Simulation summary

We ran DFT-HSE06 on SrGa2N2 (R-3m, #166) and found that its formation energy is -0.45 eV per atom. We ran DFT-r2SCAN on CsPt4Si4 (I422, #97) and found that its formation energy is -0.66 eV per atom. We ran r2SCAN+rVV10 on PbMoO4 (I41/amd) and found that its formation energy is -1.94 eV per atom. Experiment gives PbMoO4 (wulfenite, I41/a) a formation enthalpy of -1051.9 kJ/mol, or -1.817 eV/atom (298.15 K). We ran DFT-r2SCAN on RbZrS2 (P63/mmc) and found that its formation energy is -1.72 eV per atom. We ran r2SCAN+rVV10 on IrPtB (P-3m1, #164) and found that its formation energy is -0.17 eV per atom. We ran DFT-r2SCAN on Nb3ReCo2 (P4/mmm, #123) and found that its formation energy is -0.19 eV per atom. We ran DFT-r2SCAN on TiCo2Si2 (I4/mmm) and found that its formation energy is -0.54 eV per atom. We ran r2SCAN+rVV10 on K2TcCl6 (Fm-3m) and found that its formation energy is -1.71 eV per atom. When ScTiH3 (R3m, #160) is calculated with DFT-r2SCAN, the formation energy is -0.55 eV per atom. We ran r2SCAN+rVV10 on Na2CdSn (P4/nmm) and found that its formation energy is -0.20 eV per atom. We ran DFT-r2SCAN on CsYZnTe3 (Cmcm) and found that its formation energy is -1.32 eV per atom. When 1T-HfTe2 is calculated with DFT-r2SCAN, the formation energy is -0.99 eV per atom.